[r2SCAN] excess In atom in non-crystalline WN, relaxed from the largest voids, mean over sites (remark: a learned potential made the glass): Bader charge of In at the saddle point of the lowest-barrier hop = 1.11 e, atomic volume of In from Bader analysis, saddle point of the easiest hop = 15.6 Å^3, m_In at the transition state (TS) of the lowest-barrier hop = 0.0 Bohr magnetons, shortest interatomic distance to In at the saddle point of the minimum-barrier jump = 2.16 angstrom